When a (010)-oriented orthorhombic potassium trisulfide surface in Cmc2$_{1}$ (S termination above 2 S, from the bulk band edges) is calculated with r2SCAN+rVV10, the ionization potential is 4.84 eV.

When interstitial Cu in tetragonal palladium sulfide (at the chemical potential limit most favorable to the defect) is calculated with r2SCAN with HSE06 band edges, the formation energy with Fermi level in mid gap is 0.26 eV.